DFT results

(101)-oriented alpha-cristobalite SiO$_{2}$ with 4.9 Q3 Si-OH surface sites per nm², band of the antisymmetric C-H stretch of CH3 bonded to O (6 modes per cell) at the reacting site before the step O-Hf(OMe)3* + H2S → O-Hf(OMe)2(SH)* + MeOH (earlier: Hf(OMe)4 monomer binds at O-H and loses OMe as MeOH), 1.6 nm² cell by rev-vdW-DF2 (remark: not checked against measurements) => out-of-plane IR intensity per cell 39 km/mol